* Mo(110) (clean surface), surface Mo atom (bonded to 10 Mo, and to C of the adsorbate; level with the adsorbate-free surface's top heavy atom; one of 3 alike) beside the adsorbed product of the step ZnEt* → Zn* + Et* (earlier: ZnEt2 dissociates at its bond to Et), θ = 0.89 nm⁻²: PBEsol ΔSCF on r2SCAN+rVV10 geometries (remark: its lab check passed, but had no case like this; the product may have lower forms) Mo 3d5/2 XPS peak position on a Fermi-referenced binding-energy scale calibrated with one measured line 227.73 eV, Mo 3d5/2 core-level shift with respect to the substrate line -0.16 eV